Computed values

* La₂Pd₄Ga₅ (Fmmm, orthorhombic): r²SCAN V/N 19 A^3/atom
* Nb₂Si (Pnma, orthorhombic): r²SCAN real part of the dielectric constant at a wavelength of 633 nm 3.4, absorptive part ε_2 of the complex permittivity for 633 nm light 27